DFT results

[HSE06] spinel CoNi₂O₄ in Fd3̄m: maximum absolute site-projected moment within Co spheres = 2.95 μB, maximum absolute site-projected moment within Ni spheres = 1.44 μB, maximum absolute site-projected moment within O spheres = 0.20 μB